First-principles data

| formula | space group | system | theory | lowest zone-center optical phonon frequency (negative if imaginary) [cm-1] |
|---|---|---|---|---|
| MgAu3B | Pm-3m | - | vdW-DF3-opt1 | -58.73 |
| Nb2GaC MAX phase | P63/mmc | - | DFT (PBEsol) | 83.11 |
| AlNb2Sb3 | #115 | - | DFT (PBEsol) | 95.73 |
| tantalum phosphide (TaP) | #109 | -3.6% uniaxial strain along [001], other dimensions held | DFT (PBEsol) | 151.2 |